Simulation summary

In$_{2}$CuSc$_{6}$ (P$\bar{6}$2m, No. 189) / r²SCAN / bulk elastic modulus: 71 GPa
TcOCl$_{4}$ (P2$_{1}$/c, No. 14) / r2SCAN+rVV10 / minimum Tc–O interatomic distance: 1.63 Å / minimum Tc–Cl interatomic distance: 2.26 Å
Sr2AlUO6 (Fm-3m) / r2SCAN+U / cell volume per atom: 13.2 Å^3/atom
SrSn3Br8 (R-3m) / r2SCAN + SOC / spin-splitting energy ΔE (VB): 0.00 meV / spin-splitting coefficient α$_{VB}$: 0.00 eV Å / conduction-band spin splitting Δ$_{c}$: 0.00 meV / spin-splitting strength α in the conduction band: 0.00 eV Å
Sr2RhBiN (P4/mmm) / r2SCAN+rVV10 / Im ε$_{inter}$ at ħω = 0.5 eV: 51 / Im ε$_{inter}$ at ħω = 0.75 eV: 32 / Im ε$_{inter}$ at ħω = 1 eV: 15 / Im ε$_{inter}$ at ħω = 1.25 eV: 9.8 / Im ε$_{inter}$ at ħω = 1.5 eV: 4.8 / Im ε$_{inter}$ at ħω = 2 eV: 4.6
Ce2Ga10Pd (I4/mmm, no. 139) / r²SCAN / max. atomic-sphere spin moment m$_{s}$: 1.03 μ_B
SrCuInP2 (C2/m) / r²SCAN / electron DOS mass m$_{de}$: 0.52 m_0 / CB effective density of states at 300 K: 9.5e+18 per cm³ / energy separation to the next conduction band: 0.17 eV / effective mass (holes): 0.32 m_0 / hole density-of-states effective mass: 0.90 m_0 / effective density of states at the valence band edge at 300 K: 2.1e+19 per cm³
Cu2MgTiSe4 (I-42m) / r²SCAN / magnitude of C$_{Q}$(Mg): 1.92 MHz / highest NQR transition frequency for Mg: 0.576 MHz / main component V$_{zz}$ of the EFG tensor at Ti: -0.107 ×10²¹ V/m² / EFG asymmetry parameter η at the Ti site: 0.00 / magnitude of C$_{Q}$(Ti): 0.637 MHz / highest NQR transition frequency for Ti: 0.136 MHz
IrCaF$_{6}$ (Fm$\bar{3}$m, No. 225) / HSE06 / calculated E$_{gap}$: 1.99 eV
AgRuZr$_{2}$ (P4/mmm, No. 123) / r²SCAN / Im ε$_{inter}$ at ħω = 3 eV: 13 / Im ε$_{inter}$ at ħω = 5 eV: 8.9
WZrBa$_{2}$O$_{6}$ (I4/mmm, No. 139) / r2SCAN+U / average Bader volume per Ba atom: 21.9 Å³ / average Bader volume per Zr atom: 9.9 Å³ / average Bader volume per W atom: 10.8 Å³ / average Bader volume per O atom: 13.1 Å³
NiHfSi$_{3}$ (Cmmm, No. 65) / r²SCAN / 450 nm reflectance: 52 % / 550 nm reflectance: 53 % / 633 nm reflectance: 53 % / 650 nm reflectance: 54 %